With HSE, we obtain for the complex formed by aluminum replacing germanium and a missing oxygen atom in rutile GeO2 (charge 0, spin 1/2, about C2v symmetry, nucleus: O with 3 Ge at 1.88 to 1.90 Å, 1.9 Å from the atom with the most spin, mean of 4 alike) (remark: this charge is never the stable one) a smallest-magnitude principal value of the ¹⁷O hyperfine tensor of -43.4 MHz, an intermediate-magnitude principal value of the ¹⁷O hyperfine tensor of -43.7 MHz, a principal component of A(¹⁷O) with the largest absolute value of -58.3 MHz and a core-polarisation term of the isotropic ¹⁷O HFCC of 3.05 MHz.
Calculations on an O atom (bonded to 3 Ga; 2.19 Å from the defect) at an O vacancy with one H 2.5 Å away (charge -1; as H on metal; the missing O was bonded to 3 Ga; the metals nearest to the vacant site are Ga at 1.1 Å, Ga at 1.6 Å, Ga at 2.5 Å, Ga at 3.1 Å and Ga at 3.4 Å) in amorphous Ga2O3 with r²SCAN (remark: such values missed their lab check; a learned potential made the glass; metals trap two of the electrons) yield a C_Q(¹⁷O) of 6.69 MHz and a ηQ of 0.61.
With HSE06-D3//r²SCAN+rVV10, we obtain for SiH2I2 on Ge(100)-(2×1) bearing an OH–H pair on every dimer in the same-side (non-alternating) arrangement along the row (coverage 0.78 per nm², reacted: split into SiO2H3I (with H2O2 from the surface, unbound), H (on Ge) and I (on Ge), 1 Si-H and 1 I-Si bonds opened) (remark: not checked against measurements; other products may be lower) a reaction energy for chemisorption from the gas, with reaction at the surface (negative = exothermic) of -2.99 eV.
With ωB97X-D3(BJ), we obtain for the reactant complex of the gas-phase abstraction Pt(MeCp)(CH3)3 + CF3 → Pt(MeCp)(CH2)(CH3)2 + CHF3 (in the doublet electronic state) an interatomic distance R(C-H) for the bond cleaved during the reaction of 1.10 Å, a MBO of the C–H bond that breaks in the reaction of 0.95, a C–H separation for the bond created by the reaction of 2.81 Å and a Mayer bond order for the carbon–hydrogen bond established in the course of the reaction of 0.00.
Calculations on boron at the symmetric [-111] tilt boundary Σ13 (431) of bcc tungsten (interstitial, 3.91 solute atoms/nm²) with r²SCAN (remark: the solute changed the boundary's structure) yield a nearest-neighbor B-W distance (shortest) of 2.30 Å, a minimum B-B internuclear distance of 2.74 Å, a QTAIM (Bader) atomic charge of the B solute of -0.92 e and a dilation normal to the GB plane relative to the clean GB of 0.13 Å.
With PBE0-D3(BJ)//ωB97X-D3(BJ), we obtain for the gas-phase dissociation Co(CO)2(NO)(SMe2) → Co(CO)2(SMe2) + NO (remark: not checked against measurements) a bond strength (BDE, 0 K) of 1.88 eV.
With GGA-PBEsol, we obtain for GaP in P63mc (wurtzite structure, in tension along [0001], other stresses relaxed) a true stress in tension at 1% strain of 1.73 GPa, a true stress in tension at 2.5% strain of 4.23 GPa, a true stress in tension at 5% strain of 8.00 GPa, a true stress in tension at 7.5% strain of 11.2 GPa, a true stress in tension at 10% strain of 13.7 GPa and a true stress in tension at 12.5% strain of 15.5 GPa.
With harmonic transition-state theory on RPBE//rev-vdW-DF2, we obtain for the Al(CH3)3Cl* → Al(CH3)3* + Cl* step on the (001) face of Al/Cu-terminated η2-CuAl, indexed with b < c < a (remark: the saddle has no imaginary mode on a rigid slab; an earlier saddle may be higher) a decadic logarithm of the forward rate coefficient in s⁻¹ at 200 °C of 6.2, a decadic logarithm of the forward rate coefficient in s⁻¹ at 300 °C of 7.1, a decadic logarithm of the forward rate coefficient in s⁻¹ at 400 °C of 7.7 and a log₁₀(k_−1/s⁻¹), reverse step, per site with θ = 1 for each reacting adsorbate, T = 300 °C of 5.8.
Calculations on the reaction In(tfac)* + 2 F* → In vacancy + InF2(tfac)(g) (tfac = trifluoroacetylacetonate) at a top In atom (originally bonded to 6 F) on InF3(01-12) surface (A = 1.17 nm² per surface cell) with ωB97M-V//r²SCAN+rVV10 (remark: not checked against measurements) yield an energy to desorb the etch product of 4.47 eV.
Calculations on B on Si's site with added H near the interface of HfO2 on Si(001) (0.0 Å into the amorphous HfO2 from interface 1, the upper (001) face of Si against HfO2) with TASK (remark: one site in one model; a metastable level in HSE06; the passivant doesn't stay bonded at the defect; the same calculation in HSE06 missed its lab check) yield an Et − Ev (-1/-2), Si of 0.08 eV.
With r²SCAN, we obtain for an O atom (bonded to 4 In; 2.80 Å from the defect) at an O vacancy with one H 2.7 Å away (charge -1; as H on metal; the missing O was bonded to 3 In and 1 Zn; the metals nearest to the vacant site are In at 1.5 Å, In at 2.1 Å, Zn at 2.2 Å, In at 2.4 Å and In at 3.7 Å) in amorphous In-Zn-O with In:Zn = 2:1 (remark: not checked against measurements; a learned potential made the glass; it may ionize in a larger cell; metals trap two of the electrons, and in HSE06 such forms are almost never as stable as charge +1; without the cell's charged background, about 0.2 eV higher per unit of positive charge; with the core hole its sign may differ) an initial-state ΔBE(O 1s) vs. the O mean in the defect-free film of 0.39 eV and an initial-state contribution to the O 1s binding energy shift, referenced to the same atom with no defect present of -0.26 eV.
Calculations on a free-standing 1.5 nm diameter [100] nanowire of intermetallic Os2Al3 in No. 139 (40 atoms/cell, cell formula Al24Os16) with PBEsol + non-self-consistent spin-orbit coupling on rescaled r²SCAN geometries (remark: functionals differ widely on its moments; its moments gain little, and may vanish with more k-points) yield a density of states at the Fermi level of 0.460 states/(eV atom).
With r²SCAN+rVV10, we obtain for a free-standing HfO2 slab (parent phase: polar orthorhombic Pca21, orientation: (111), cation layers: 4) (4 adsorbed H2O per face in a 45 Å² cell, negative face given 1 H⁺ taken from the positive face, polar direction c) (remark: not checked against measurements) a diagonal component of the surface stress tensor along the 7.11 Å cell edge (tension positive) of -0.08 N/m, a surface stress perpendicular to the 7.11 Å cell edge (tensile positive) of 0.30 N/m and a magnitude of the surface stress fxy (x along the 7.11 Å cell edge) of 0.35 N/m.
Calculations on the removal of one surface atom as PH3(g) on H/InP(110) with 10.9 H atoms nm⁻² adsorbed on the originally clean surface (A = 1.47 nm² per surface cell) with r²SCAN+rVV10 (remark: not checked against measurements; a rebuilt layer, which a real surface needn't reach; an upper bound) yield an E_removal (easiest site found, any ligands from the surface) of 0.73 eV.
With r²SCAN, we obtain for the complex formed by a substitutional aluminum impurity and a substitutional tellurium impurity in diamond cubic Si in No. 227 (spin-polarized, total moment 0 μB at charge state +1 and 1 μB at charge state 0) (remark: depends on the cell's size; such barriers missed their lab check, and real ones can be far lower) a ΔEb for electron capture, q = +1 (classical, from potential energy curves along the configuration coordinate) of 0.02 eV and a Marcus electron-capture barrier, q = +1 of 0.01 eV.
With HSE, we obtain for the complex formed by fluorine replacing oxygen and tin replacing silicon in alpha-quartz SiO2 in No. 154 (net magnetization 1 μB (q = 0), 0 μB (q = -1), metastable geometry for q = 0) (remark: it has rearranged away from the named sites; such values missed their lab check) a reorganisation energy λ for q = 0, starting at the q = -1 equilibrium geometry of 1.41 eV and a reorganisation energy λ for q = -1, starting at the q = 0 equilibrium geometry of 1.59 eV.
With DD-RSH-CAM, we obtain for fluorine replacing arsenic in ordered In0.25Al0.75As in No. 215 (ordered phase of the alloy) (remark: a charge may not be stable; a further charge may be stable) a lowest stable net charge of -2 e.
With r²SCAN+rVV10, we obtain for the reaction HF(g) → HF(surface, split or whole) on initially bare α-Al2O3(1-102), after adsorbing 6.6 HF per nm² (1.22 nm² cell) (remark: not checked against measurements) a mean energy change of the reaction on going from zero to this coverage of -2.25 eV and a mean reaction energy between 4.1 nm⁻² and this coverage of -2.15 eV.
Calculations on a recoiling F atom in aluminum fluoride (AlF3) (α-AlF3, 2-fold coordinated by Al, 176-atom supercell at 0 K, recoil along [-0.58 -0.37 0.94 1], 82° from the nearest bond direction, impact parameter 0.9 Å to the F atom 2.8 Å ahead, single trajectory at 18.8 eV recoil energy) with r²SCAN molecular dynamics yield a final N_vac(Al) of 0.00, a final N_vac(F) of 1, a final N_int + N_off-site + N_antisite of 2, a number of same-species replacements of 1 and a final PKA distance d_final from its starting site of 2.9 Å.
Calculations on a freestanding anatase-phase (I41/amd) TiO2 nanosheet with (101) faces and 6 cation layers (2×1 surface cell, unpassivated surfaces, 2 Sm_Ti and 1 V_O per 39 Å² supercell, dopants in the first (outermost) cation layer) with r²SCAN+rVV10 (remark: this method missed its lab check) yield an E_seg (vs. film center, < 0 favorable) of -0.372 eV per Sm.
With RPBE//rev-vdW-DF2, we obtain for the reaction Ni(tmeda)Cl2(g) + 1/2 Si2H6(g) → Ni(s) + tmeda(g) + SiCl2(g) + 3/2 H2(g) (tmeda: tetramethylethylenediamine) (remark: this method missed its lab check, putting depositions too far uphill) a ΔE_elec of reaction of 0.18 eV, a Gibbs reaction energy at 200 °C, all gases at 1 bar each of -1.47 eV, a Gibbs reaction energy at 300 °C, all gases at 1 bar each of -1.77 eV and a Gibbs reaction energy at 400 °C, all gases at 1 bar each of -2.07 eV.
With r²SCAN, we obtain for the Ti-Ti pair (Ti on Co's site) in Co in No. 225 (108-site cell, d = 2.70 Å (sites 2.48 Å apart), 4 host neighbours in common, FM-aligned moments) (remark: this method missed its lab check on indium's pairs in Cu and Ag; r2SCAN overstates cobalt's moment) an Eb (positive if bound) of -0.273 eV.
With HSE06 (partly with r²SCAN force constants) + T-matrix, we obtain for arsenic replacing indium in zinc indium gallium oxide (ZnInGaO4) in No. 160 (ordered structure, neutral charge state) (remark: not checked against measurements; the real, disordered material conducts heat much less well) a lowest resonant phonon-scattering frequency, sharp or broad, from the scattering phase shifts of 2.7 THz.
Calculations on a substitutional iodine impurity in cubic diamond (C) (net charge: +2, unpaired electrons: 1) with r²SCAN yield an on-site spring constant k_min of iodine in the most compliant direction of 41.7 eV/Å², an on-site force constant of I along the intermediate principal axis of 51.8 eV/Å² and an on-site force constant of I along the stiffest direction of 52.5 eV/Å².